Calculated properties

## titanium(IV) oxide(B), -0.5% axial strain in the [010] direction
DFT (r2SCAN) results
ΔE vs. the undeformed cell: 0.229 meV atom⁻¹
uniaxial normal stress (compression negative): -1.247 GPa